First-principles data

At the DFT (r2SCAN) level, orthorhombic FrAuSn2 in No. 63 shows an electrons per atom (filled shells, Au 5d) of 9.6, a band centre from the Fermi level (filled shells, Au 5d) of -5.02 eV, an electrons per atom (filled shells, Sn 5s) of 1.7, a band centre from the Fermi level (filled shells, Sn 5s) of -6.91 eV, an electrons per atom (filled shells, Sn 5p) of 2.8 and a band centre from the Fermi level (filled shells, Sn 5p) of -2.67 eV.